zinc-blende GaAs (F-43m): calculated and measured properties

### Melting point
| source | value | notes |
|---|---|---|
| r2SCAN meta-GGA | 1524 K | calculated |
| expt. | 1238 °C, or 1511 K | zincblende, with loss of As vapour |